Calculated properties

* hydroxylated m-ZrO2(-111), bridging OH coverage 4.5 nm⁻², reaction O-H* + Ru(tmm)(CO)3 → O-Ru(CO)3(tmm·H)* (Ru(tmm)(CO)3 = tricarbonyl(trimethylenemethane)ruthenium) at a full inhibitor layer of acetic acid (bound by AcOH + OH* → C2H3O2* + H2O; 4.5 per nm²), less one molecule per cell,, A = 1.33 nm², P = 10 Pa: transition-state theory on rev-vdW-DF2//r2SCAN+rVV10 (remark: not checked against measurements; with estimated vibrations) log10 k_fwd (k_fwd in s⁻¹, adsorbed reactant) at 250 °C -5.3
* Ru (0001), bare, reaction HfCp(NMe2)3 → Hf(C5H5)(NMe2)2* + NMe2* (HfCp(NMe2)3 = (cyclopentadienyl)tris(dimethylamido)hafnium) at a full inhibitor layer of ethanethiol (bound by EtSH → C2H5S* + ½ H2; 6.3 per nm²), A = 1.57 nm², P = 10 Pa: transition-state theory on rev-vdW-DF2//r2SCAN+rVV10 (remark: not checked against measurements; from a constrained structure, not a true saddle; with estimated vibrations) log10 k_fwd (k_fwd in s⁻¹, adsorbed reactant) at 250 °C -48.7
* amorphous Si3N4 with 4.3 NH2 and 4.3 NH per nm², reaction N-H* + HfCp(NMe2)3 → N-Hf(C5H5)(NMe2)2* + HNMe2 (HfCp(NMe2)3 = (cyclopentadienyl)tris(dimethylamido)hafnium) at a full inhibitor layer of benzotriazole (bound by benzotriazole + NH2* → C6H4N3* + NH3; 3.4 per nm²), 1.16 nm² cell, gas at 10 Pa: transition-state theory on optB88-vdW//r2SCAN+rVV10 (remark: not checked against measurements; from a constrained structure, not a true saddle; its edge-sharing tetrahedra may be unusually reactive; one patch of a glass that a learned potential made; the slab has a lower form; with estimated vibrations) log10 k_fwd (k_fwd in s⁻¹, adsorbed reactant) at 250 °C -42.5
* amorphous HfO2 with 6.7 OH per nm², reaction HfCpCl3 → Hf(C5H5)Cl2* + Cl* (HfCpCl3 = trichloro(cyclopentadienyl)hafnium), 1.19 nm² cell, gas at 10 Pa: transition-state theory on HSE06-D3(BJ)//r2SCAN+rVV10 (remark: r2SCAN+rVV10 missed its lab check on sticking probabilities; one patch of a glass that a learned potential made) log10 k_fwd (k_fwd in s⁻¹, adsorbed reactant) at 250 °C 6.1
* amorphous SiO2 with 4.1 OH/nm², reaction O-[C3H9Si]* + SiH2(NEt2)2 → O-SiH2(NEt2)* + [C3H9Si]NEt2 (SiH2(NEt2)2 = bis(diethylamino)silane) at a full inhibitor layer of (dimethylamino)trimethylsilane (bound by SiMe3(NMe2) + H* → SiC3H9* + C2H7N; 2.8 per nm²), less one molecule per cell,, A = 1.45 nm², P = 10 Pa: transition-state theory on optB88-vdW//r2SCAN+rVV10 (remark: not checked against measurements; from a constrained structure, not a true saddle; one patch of a glass that a learned potential made; the slab has a lower form; with estimated vibrations) log10 k_fwd (k_fwd in s⁻¹, adsorbed reactant) at 250 °C -10.5
* bare WC(0001), ending in W, reaction Hf(NMe2)4 → Hf(NMe2)3* + NMe2* (Hf(NMe2)4 = tetrakis(dimethylamido)hafnium), A = 0.88 nm², P = 10 Pa: transition-state theory on rev-vdW-DF2//r2SCAN+rVV10 (remark: this method missed its lab check on sticking probabilities; crowded by its periodic images; with estimated vibrations) log10 k_fwd (k_fwd in s⁻¹, adsorbed reactant) at 250 °C 4.6
* Mo (110), bare, reaction HfCl4 → HfCl3* + Cl* at a full inhibitor layer of ethanol (bound by EtOH → C2H5O* + ½ H2; 5.9 per nm²), less one molecule per cell,, A = 1.54 nm², P = 10 Pa: transition-state theory on rev-vdW-DF2//r2SCAN+rVV10 (remark: not checked against measurements; from a constrained structure, not a true saddle; its electronic state is in doubt; the inhibitors move aside, over an unknown barrier; the reference layer relaxed to a lower form; the top may be a constrained point on the way into the layer; with estimated vibrations) log10 k_fwd (k_fwd in s⁻¹, adsorbed reactant) at 250 °C 6.0
* Co (0001), bare, reaction Ru(tmm)(CO)3 → Ru(tmm)(CO)2* + CO* (Ru(tmm)(CO)3 = tricarbonyl(trimethylenemethane)ruthenium) at a full inhibitor layer of 3-hexyne (bound by hexyne → C6H9* + ½ H2; 3.4 per nm²), A = 1.47 nm², P = 10 Pa: transition-state theory on rev-vdW-DF2//r2SCAN+rVV10 (remark: not checked against measurements; from a constrained structure, not a true saddle; the top may be a constrained point on the way into the layer; with estimated vibrations) log10 k_fwd (k_fwd in s⁻¹, adsorbed reactant) at 250 °C -12.2
* wurtzite CoO(0001) with 5.7 bridging OH per nm² (a model of cobalt's native oxide), reaction MoO2Cl2 → MoO2Cl* + Cl* at a full inhibitor layer of acetic acid (bound by AcOH + OH* → C2H3O2* + H2O; 5.7 per nm²), 1.40 nm² cell, gas at 10 Pa: transition-state theory on rev-vdW-DF2//r2SCAN+rVV10 (remark: not checked against measurements; from a constrained structure, not a true saddle; its electronic state is in doubt; this method nearly closes the oxide's gap; with estimated vibrations) log10 k_fwd (k_fwd in s⁻¹, adsorbed reactant) at 400 °C 0.2
* bare W(110), reaction HfI4 → HfI3* + I* at a full inhibitor layer of butylphosphonic acid (bound by BuPO3H2 → PC4H10O3* + ½ H2; 5.4 per nm²), 1.48 nm² cell, gas at 10 Pa: transition-state theory on optB88-vdW//r2SCAN+rVV10 (remark: not checked against measurements; from a constrained structure, not a true saddle; with estimated vibrations) log10 k_fwd (k_fwd in s⁻¹, adsorbed reactant) at 250 °C -71.3
* clean TiN(100), reaction Ru(tmm)(CO)3 → Ru(tmm)(CO)2* + CO* (Ru(tmm)(CO)3 = tricarbonyl(trimethylenemethane)ruthenium) at a full inhibitor layer of hexanethiol (bound by HexSH → C6H13S* + ½ H2; 5.6 per nm²), A = 1.78 nm², P = 10 Pa: transition-state theory on rev-vdW-DF2//r2SCAN+rVV10 (remark: not checked against measurements; from a constrained structure, not a true saddle; its electronic state is in doubt; other bonds change too; with estimated vibrations) log10 k_fwd (k_fwd in s⁻¹, adsorbed reactant) at 250 °C -58.8
* amorphous TiO2 with 4.1 OH per nm², reaction O-H* + HfCl4 → O-HfCl3* + HCl at a full inhibitor layer of butylphosphonic acid (bound by BuPO3H2 + OH* → PC4H10O3* + H2O; 3.4 per nm²), 1.46 nm² cell, gas at 10 Pa: transition-state theory on rev-vdW-DF2//r2SCAN+rVV10 (remark: not checked against measurements; a surface atom is drawn up, over an unknown barrier; from a constrained structure, not a true saddle; one patch of a glass that a learned potential made; with estimated vibrations) log10 k_fwd (k_fwd in s⁻¹, adsorbed reactant) at 250 °C -17.0
* OH- and H-passivated Si(100)-(2×1) with one of each on every dimer and the OH groups lined up on a single side of the row, reaction Si-H* + Ru(EtCp)2 → Si-Ru(EtCp)* + EtCpH (Ru(EtCp)2 = bis(ethylcyclopentadienyl)ruthenium) at a full inhibitor layer of (dimethylamino)trimethylsilane (bound by SiMe3(NMe2) + H* → SiC3H9* + C2H7N; 3.4 per nm²), A = 1.18 nm², P = 10 Pa: transition-state theory on HSE06-D3(BJ)//r2SCAN+rVV10 (remark: not checked against measurements; crowded by its periodic images; from a constrained structure, not a true saddle; with estimated vibrations) log10 k_fwd (k_fwd in s⁻¹, adsorbed reactant) at 250 °C -63.7
* amorphous Al2O3 with 7.2 OH per nm², reaction O-H* + Ru(tmm)(CO)3 → O-Ru(CO)3(tmm·H)* (Ru(tmm)(CO)3 = tricarbonyl(trimethylenemethane)ruthenium) at a full inhibitor layer of aniline (bound by aniline + OH* → C6H6N* + H2O; 4.5 per nm²), less one molecule per cell,, 1.11 nm² cell, gas at 10 Pa: transition-state theory on HSE06-D3(BJ)//r2SCAN+rVV10 (remark: not checked against measurements; a surface atom is drawn up, over an unknown barrier; from a constrained structure, not a true saddle; one patch of a glass that a learned potential made; the slab has a lower form; with estimated vibrations) log10 k_fwd (k_fwd in s⁻¹, adsorbed reactant) at 250 °C -25.2
* Cu (111), bare, reaction [C6H5N]H* + SiH3(NiPr2) → [C6H5N]SiH3* + HNiPr2 (SiH3(NiPr2) = (diisopropylamino)silane) at a full inhibitor layer of aniline (bound by aniline → C6H6N* + ½ H2; 5.4 per nm²), A = 1.48 nm², P = 10 Pa: transition-state theory on rev-vdW-DF2//r2SCAN+rVV10 (remark: not checked against measurements; from a constrained structure, not a true saddle; with estimated vibrations) log10 k_fwd (k_fwd in s⁻¹, adsorbed reactant) at 250 °C -49.2
* AlN(0001), with NH2 on three in four of the top Al atoms and NH3 on the rest, reaction AcOH → C2H3O2* + H* (AcOH = acetic acid), 1.00 nm² cell, gas at 10 Pa: transition-state theory on optB88-vdW//r2SCAN+rVV10 (remark: r2SCAN+rVV10 missed its lab check on sticking probabilities; the polar slab has an unscreened field) log10 k_fwd (k_fwd in s⁻¹, adsorbed reactant) at 250 °C 12.4, log10 of the reverse rate constant in s⁻¹ at 250 °C 11.1, log10 of forward reaction events per site per second at 250 °C, disregarding the reverse reaction 4.4
* clean C54-TiSi2(001) surface, reaction [C4H9S]* + Ru(tmm)(CO)3 → [C4H9S]Ru(tmm)(CO)2* + CO (Ru(tmm)(CO)3 = tricarbonyl(trimethylenemethane)ruthenium) at a full inhibitor layer of butanethiol (bound by BuSH → C4H9S* + H*; 5.1 per nm²), A = 1.57 nm², P = 10 Pa: transition-state theory on optB88-vdW//r2SCAN+rVV10 (remark: not checked against measurements; a structure isn't fully relaxed; from a constrained structure, not a true saddle; the slab has a lower form; with estimated vibrations) log10 k_fwd (k_fwd in s⁻¹, adsorbed reactant) at 250 °C -31.6
* OH-covered Cu2O(100) (5.6 bridging OH per nm²), a model for native Cu oxide, reaction [C4H10O3P]* + Ru(tmm)(CO)3 → [C4H10O3P]Ru(tmm)(CO)2* + CO (Ru(tmm)(CO)3 = tricarbonyl(trimethylenemethane)ruthenium) at a full inhibitor layer of butylphosphonic acid (bound by BuPO3H2 + OH* → PC4H10O3* + H2O; 5.6 per nm²), less one molecule per cell,, A = 1.43 nm², P = 10 Pa: transition-state theory on optB88-vdW//r2SCAN+rVV10 (remark: not checked against measurements; from a constrained structure, not a true saddle; other bonds change too; the reference layer relaxed to a lower form; with estimated vibrations) log10 k_fwd (k_fwd in s⁻¹, adsorbed reactant) at 250 °C -32.5